Simulation summary

Calculations on Ge3Mo5 [I4/mcm, No. 140] (+0.75% uniaxial deformation along [001]) with r²SCAN yield a mean atomic volume of 15 Å³/atom.
With PET-OMat-S (machine-learned potential), we obtain for Co2Fe3Ni7 [C2, No. 5] (+1% equibiaxial strain in (001)) a mean atomic volume of 11 Å³/atom.
With MACE-MPA-0 (machine-learned potential), we obtain for Co2Nb3NiSi3 [P3m1, No. 156] an elastic stiffness constant C44 of 60.23 GPa, a Hill-averaged Poisson ratio of 0.342, a longitudinal sound speed in the polycrystalline material of 5.911 km/s, a vt (polycrystal) of 2.900 km/s and a Debye temperature ΘD from the average sound velocity of 390.6 K.
With GGA-PBEsol, we obtain for GeLi2Se4Sr [I-42m, No. 121] (under an applied pressure of 0.5 GPa) a hole effective mass (harmonic mean over directions) of 0.566 m0 and an optical transition energy (median) of 5.154 eV.
With LAK, we obtain for InAlAs2 [P3m1] a computed energy band gap of 1.2 eV.
Calculations on Ga6N2P3As [P3m1] (+1.5% shear strain between [1-100] and [0001]) with r²SCAN yield an average distance from each atom to its closest neighbor of 2.175 Å, a d_min(P–first shell) of 2.287 Å and a d_max from P to its first coordination shell of 2.353 Å.
Calculations on 1T-GeS2 with r2SCAN+D3(BJ) (remark: doubtful) yield a total energy with respect to the P3121 structure of 29.23 meV per atom.
With r²SCAN, we obtain for Co3PdPt [R3m, No. 160] (ferromagnetic (11-20) planes stacked antiferromagnetically) a mean atomic volume of 13 Å³/atom.
With SG4, we obtain for C3H9ISn [P21/m] a computed energy band gap of 3.6 eV.
With GGA-PBEsol, we obtain for Fe3MnNi12 [P4/mmm] an E_f of -0.1 eV/atom.
With PET-OMat-S (machine-learned potential), we obtain for Ag2TiBr6 [R-3] (remark: doubtful: it includes the strain energy of another functional's geometry) an E_f of -0.9 eV/atom.
Calculations on B2Co3Zn2 [Cmmm, No. 65] (ferromagnetic (100) planes stacked antiferromagnetically) with HISS (remark: doubtful: the cell isn't fully relaxed) yield a mean atomic volume of 10 Å³/atom.
With r²SCAN, we obtain for Lu6Cu2ZnAg3 [I4mm] an elastic stiffness constant C33 of 115.9 GPa, an elastic stiffness constant C44 of 46.05 GPa, a Hill-averaged Poisson ratio of 0.313, a longitudinal sound speed in the polycrystalline material of 3.509 km/s, a vt (polycrystal) of 1.831 km/s and a Debye temperature ΘD from the average sound velocity of 221.5 K.
Calculations on S4SeSn8Te3 [C2/m, No. 12] (+1% uniaxial deformation along [001]) with GGA-PBEsol yield a strain energy per atom of 0.437 meV per atom and a uniaxial normal stress (compression negative) of 0.547 GPa.
With r2SCAN+D3(BJ), we obtain for BrI2NbO [C2/m, No. 12] ((010) plane strained biaxially by +1%, remaining dimensions unchanged) an electron band mass of 2.13 m0.
Calculations on In2Ni3 [P-3m1, No. 164] with PBEsol+DMFT yield a largest persistent d-electron local moment in the paramagnet of 0.356 μ_B, a largest instantaneous d-electron local moment of 1.033 μ_B and a quasiparticle mass enhancement 1/Z of 1.738.
Calculations on Cu6SnO8 [Fm-3m] (at 3 GPa) with BLYP yield a computed energy band gap of 0.0 eV.
Calculations on Al2CoMnPt2Ti2 [P-4m2, No. 115] with HSE yield a computed energy band gap of 0.0 eV.
With HSEsol, we obtain for CoCr3 [Pm-3n, No. 223] (-1.6% uniaxial deformation along [001]) a computed energy band gap of 0.0 eV.
With r²SCAN, we obtain for CHfTi [P4/nmm, No. 129] an average DOS within approximately ±0.2 eV of the Fermi level of 0.526 states/eV per atom.
With PET-OMat-S (machine-learned potential), we obtain for CoFe6W [Fmmm, No. 69] (remark: without LO-TO splitting) a highest Γ-point phonon frequency of 247 cm⁻¹.
Calculations on Ti3C2Si [P63/mmc] (+2.25% shear strain between [11-20] and [0001]) with HSE yield an average DOS within approximately ±0.4 eV of the Fermi level of 0.254 states/eV per atom.
Calculations on Ge2HfO8Si [C2/m, No. 12] (C2/m atomic arrangement with 33% mixed pairs) with MACE-MPA-0 (machine-learned potential) yield an E_f of -2.4 eV/atom.
Calculations on Sc3GeN2 [P63/mmc] with SCAN+rVV10 (remark: doubtful: it includes the strain energy of another functional's geometry) yield an E_f of -1.8 eV/atom.